Formula  Space group  System  Functional  Remark  Energy of formation [eV]
CrAl  P4/nmm  neutral Al vacancy, supercell of 32 atoms, under aluminum-rich conditions  DFT (LDA)  doubtful: it includes the strain energy of another functional's geometry  2.66
RbAg3Se2  P-3m1  neutral native Ag interstitial, 36-atom supercell, referenced to the pure elements  r²SCAN+rVV10  doubtful: it includes the strain energy of another functional's geometry  1.47
MgHg4Zn3S8  P3m1  neutral S vacancy (site 2 of 8), 48-atom cell, from the pure elements  r²SCAN+rVV10  -  2.79
CaPd4Al6  P-6m2  neutral Pd antisite on the Al site (12-fold site), 33-atom supercell, referenced to the pure elements  TM  doubtful: it includes the strain energy of another functional's geometry  0.44
Mo5Cr3N8  Pmm2  neutral C interstitial, 32-atom supercell, referenced to the pure elements  DFT (r2SCAN)  doubtful: the cells may be in different spin or electronic states, so their differences needn't come from the stated change  2.81
SnGe4O9  C2  neutral native Sn interstitial, 28-atom supercell, referenced to the pure elements  DFT (r2SCAN)  -  1.42
Ti2Se3  P2_1/m  neutral Ti vacancy (site 2 of 2), supercell of 30 atoms, under selenium-rich conditions  hybrid DFT (HSE06)  doubtful: it includes the strain energy of another functional's geometry  -0.75
InGaAl4Sb6  Pm  neutral In antisite on the Sb site (site 6 of 6), 48-atom supercell, referenced to the pure elements  DFT (r2SCAN)  doubtful  1.74
La2YO3  P-3m1  neutral Y antisite on the La site, 24-atom supercell, referenced to the pure elements  DFT (r2SCAN)  -  0.26
ordered Ga1.5Al0.5NP  Amm2  neutral Al antisite on the Ga site (site 2 of 2), 32-atom supercell, referenced to the pure elements  hybrid DFT (HSE06)  doubtful: it includes the strain energy of another functional's geometry  -1.08
TiCu2Al  P2/m  neutral Cu vacancy (next to 4 Al, 6 Cu and 2 Ti), 36-atom supercell, referenced to the pure elements  DFT-PBEsol  -  0.67
Y8Si3Te3Se  R-3m  neutral native Se interstitial, 30-atom supercell, referenced to the pure elements  SG4  doubtful: it includes the strain energy of another functional's geometry  -4.62
TaSi3C4  Amm2  neutral Si vacancy (site 1 of 2), 32-atom supercell, referenced to the pure elements  SevenNet-0 (machine-learned potential)  -  5.49
Ti2Nb3CN4  P-6m2  neutral N antisite on the C site, 40-atom supercell, referenced to the pure elements  SG4  doubtful: it includes the strain energy of another functional's geometry  -2.54
ordered Hf0.5Zr0.5Ni2  F-43m  neutral Hf vacancy, 24-atom supercell, referenced to the pure elements  hybrid DFT (HSE06)  doubtful: it includes the strain energy of another functional's geometry  0.14
C14 Be2W  -  neutral Be vacancy (site 2 of 2), supercell of 36 atoms, under tungsten-rich conditions  DFT-PBEsol  -  2.42
Sc3Rh2Al  P4/mmm  neutral Rh vacancy, 24-atom supercell, referenced to the pure elements  vdW-DF-cx  doubtful: it includes the strain energy of another functional's geometry  2.59
Cd5HgSeTe5  P3m1  neutral Cd vacancy (site 5 of 5), 36-atom supercell, referenced to the pure elements  DFT (LDA)  doubtful: it includes the strain energy of another functional's geometry  2.93
Mg5Au6Ga  C2/m  neutral Ga antisite on the Mg site (next to 8 Au, 2 Ga and 4 Mg), 24-atom supercell, referenced to the pure elements  PET-MAD-S 1.6 (machine-learned potential)  -  1.07
Mg14ZnGa  P-6m2  neutral Zn-on-Mg antisite (next to 1 Ga, 10 Mg and 1 Zn), 48-atom cell, from the pure elements  DFT-PBEsol  -  0.09
ordered Sn0.5GeSi1.5N4  R-3m  neutral Ge antisite on the Si site, 28-atom supercell, referenced to the pure elements  MS1  doubtful: it includes the strain energy of another functional's geometry  2.47
TiMo3Ga2C2  P3m1  neutral Ga vacancy (next to 6 Ga and 6 Mo), 32-atom supercell, referenced to the pure elements  mBEEF  doubtful: it includes the strain energy of another functional's geometry  2.13
WIr2Rh  Amm2  neutral W vacancy (site 1 of 2), 32-atom supercell, referenced to the pure elements  r²SCAN+SOC  doubtful: it includes the strain energy of another functional's geometry  2.68
MgCu3Zn9  P-1  neutral Mg-on-Cu antisite (next to 2 Cu and 8 Zn), 26-atom cell, from the pure elements  DFT (LDA)  doubtful: it includes the strain energy of another functional's geometry  0.63